Computed values

Within HSE06 (relaxed in HSE06), O_i in amorphous InGaZnO₄ generated with a cooling rate of 3 K/ps (at a site where it rests at charge 0 as a peroxide ion, with O bonded to Ga at 1.98 Å, In at 2.39 Å, In at 2.48 Å, and O bonded to Zn at 2.09 Å, Zn at 2.12 Å, Ga at 2.13 Å) (remark: a learned potential made the glass; not checked against measurements, and a related check on crystals missed; one site in one model; includes a lasting rearrangement of the glass) is found to have a (-2/-1) defect level below the bottom of the conduction band of 1.27 eV, a (-2/0) defect level above the top of the valence band of 1.90 eV and a (-2/-1) defect level above the top of the valence band of 1.42 eV. Within HSE06 (relaxed in HSE06), F on O's site in amorphous In-Ga oxide (In:Ga = 1:2) (at an O site originally bonded to Ga at 1.85 Å, In at 2.12 Å, In at 2.19 Å, Ga at 2.21 Å) (remark: a learned potential made the glass; not checked against measurements; one site in one model; the ion has left its site, so it's more like an interstitial near a neutral vacancy) is found to have a (-1/+1) defect level below the bottom of the conduction band of -0.54 eV.